formula; case; functional; remark; result
rearranged bare-surface C54-TiSi2(001) with 5.1 I atoms per nm² adsorbed; 1.57 nm² surface cell; rev-vdW-DF2//r²SCAN+rVV10; a rebuilt layer, which a real surface needn't reach; "vacuum level relative to the Fermi level 5.37 eV; work function shift with respect to the unmodified surface 0.79 eV"
adlayer of atomic Br on Al-terminated D023-ZrAl3(110); surface cell area 1.47 nm²; rev-vdW-DF2; -; "work function at an adsorbate density of 0.7 nm⁻² 4.31 eV; mean atoms-in-molecules (Bader) net charge per adsorbate at 0.7 per square nanometre -0.82 e; work function at an adsorbate density of 2.7 nm⁻² 4.61 eV; mean atoms-in-molecules (Bader) net charge per adsorbate at 2.7 per square nanometre -0.81 e; work function at an adsorbate density of 4.1 nm⁻² 4.79 eV; mean atoms-in-molecules (Bader) net charge per adsorbate at 4.1 per square nanometre -0.80 e"
initially clean Nb(110) after adsorption of 1.1 Br atoms per nm²; 0.92 nm² surface cell; RPBE//r²SCAN+rVV10; r2SCAN+rVV10 missed its lab check on level shifts; "vacuum level relative to the Fermi level 4.24 eV; work function shift with respect to the unmodified surface -0.14 eV"